CaGaI3 (C2/m, no. 12) by r²SCAN+rVV10 => abs(C_Q) for Ga 4.15 MHz, highest nuclear quadrupole resonance frequency of gallium 2.13 MHz